Calculations on BaB$_2$S$_4$ (P4/nbm) (temperature: 300) with r2SCAN yield a relative weight of four-phonon processes in the scattering of heat-conducting phonons at room temperature (r2SCAN Boltzmann transport) of 7 % and a Λ$_{50}$ at room temperature (phonon BTE, r2SCAN) of 21.2 nm. Calculations on GeOF$_2$ (C2/c) with r2SCAN+D4 yield a volumetric mass density of 4.98 g cm⁻³ and an energy relative to competing phases of 69 meV atom⁻¹. With r2SCAN, we obtain for FeSbO$_4$ (Cmmm) an electron density-of-states effective mass of 1.289 m0, a minimum directional electron effective mass of 0.935 m0, an effective electron mass m$_n$* in the direction of largest mass of 1.925 m0, an interband spacing to the next-higher band at the electron band edge of 0.54 eV, a density of states effective mass of holes m$_{dh}$ of 2.948 m0 and a hole effective mass in the lightest direction of 1.25 m0. With HSE06+D3, we obtain for InSeCl (R3m) a net magnetization of 0.00 Bohr magnetons per atom. With r2SCAN+rVV10, for one domain at 0 K, we obtain for NaNbO$_3$ (R3c) an abs(d$_{33}$) of 15.3 pC/N. Calculations on BaGaSnH (P-3m1) with evGW0 from PBE yield an E$_g$^dir (evGW₀) of 0.53 eV. Calculations on Ti$_2$CuAl$_5$ (P4/mmm) with r2SCAN yield a frequency of the highest optical mode at q = 0 neglecting LO–TO splitting of 376 cm-1, a lowest optical phonon frequency of 143 cm-1 and an RMS phonon frequency of 265 cm-1. With r2SCAN+rVV10, we obtain for Hg3SiS2F6 (P-3m1) a calculated VBM–CBM gap of 3.40 eV. With r2SCAN, we obtain for RaAc$_3$ (Pm$\bar{3}$m) a volumetric mass density of 7.56 g cm⁻³, an energy relative to competing phases of 144 meV atom⁻¹, a cohesive energy of the solid of 2.88 eV/atom and a total DOS at the Fermi energy of 1.86 per eV per atom. Calculations on hexagonal IrY2I2 (P6_3/mmc, hexagonal) with r2SCAN+rVV10 yield a calculated VBM–CBM gap of 0.00 eV. With r2SCAN+rVV10 with independent particles and HSE06's gap, we obtain for SnClF (P4/nmm) an electronic contribution to the relative permittivity at the independent-particle level of 4.88, an Abbe's number of 18.2, a spread in the absorption edge across light polarizations of 0.01 eV and an optical absorption coefficient α at 589 nm of 0.00 per μm. With r2SCAN, we obtain for orthorhombic perovskite LaTmO$_3$ a heat of formation of -3.85 eV/atom. With PBEsol, we obtain for Ca$_3$Au$_5$ (P$\bar{6}$2m) (wavelength: 633, thickness: 10) a smallest eigenvalue of the plasma frequency tensor of 4.77 eV, a middle principal plasma frequency normalised by the highest of 1, a R at 633 nm of 58 %, a plasmonic FOM (−Re ε/Im ε) at 633 nm of 0.87, a CIE L* of 81 and an a* (redness/greenness) of -5. With r2SCAN, we obtain for NaLi2H3 (P-3m1) a V/N of 9.9 Å3/atom. Calculations on RhBe$_3$ (I4/mmm) with r2SCAN yield a net magnetization of 0.00 Bohr magnetons per atom. Calculations on CsThAu$_4$ (P6/mmm) (wavelength: 633, thickness: 10) with r2SCAN, for the best-conducting or the mean polarisation yield an E$_{pl}$ of the lowest plasmon mode (best-conducting or average polarization) of 8.34 eV. With HSE06, of the electrons alone, at long wavelengths, we obtain for Hf(BO$_3$)F (Pmma) a linear birefringence of 0.285 and a refractive index (RI) of 1.659. Calculations on double perovskite Sr$_2$DyNbO$_6$ with r2SCAN yield a V/N of 14.1 Å3/atom. With HSE06, we obtain for Mg6SbPN2 (I4/mmm) a calculated VBM–CBM gap of 1.63 eV. Calculations on Ti$_2$PoS$_3$ (P$\bar{6}$m2) with rev-vdW-DF2 yield a V/N of 20.8 Å3/atom. With r2SCAN, of the electrons alone, at long wavelengths, we obtain for LiV2ReO9 (P-3m1) a refractive index (RI) of 1.822 and a linear birefringence of 0.234. With PBE with independent particles and HSE06's gap, at 589 nm, we obtain for Li$_2$Ba$_3$CuAs$_3$ (P$\bar{6}$m2) (gap: HSE06, wavelength: 589, thickness: 500) a refractive index n (λ = 589 nm) of 4.12 and a birefringence (λ = 589 nm) of 0.274. With PBEsol with the coupling to phonons, we obtain for LiRhIn2 (Fm-3m) an electronic specific heat coefficient γ of 4.66 mJ/(mol K²). Calculations on monoclinic PbPtC4N4 (P2/c, monoclinic) with r2SCAN+rVV10 yield a V/N of 17.4 Å3/atom.